Computed values

| Compound | System | Functional | Remark | In 1s binding energy shift in the initial-state approximation, relative to the In mean in the pristine film [eV] | Initial-state In 1s core-level binding energy shift relative to the same atom in the defect-free structure [eV] |
|---|---|---|---|---|---|
| a-InGaO (In:Ga = 1:2) | In atom (neighbours O at 2.08, 2.10, 2.14, 2.14 and 2.45 Å; nearest metal Ga at 2.99 Å; 2.11 Å from the defect) at an O vacancy (charge +2; the missing O was bonded to 2 In and 1 Ga; nearest metals In at 2.1 Å, Ga at 2.2 Å, In at 2.5 Å, In at 2.9 Å and In at 3.1 Å) | r2SCAN meta-GGA | not checked against measurements; a learned potential made the glass; includes a lasting rearrangement of the glass; without the cell's charged background, about 0.2 eV higher per unit of positive charge; with the core hole its sign may differ | 0.66 | 0.65 |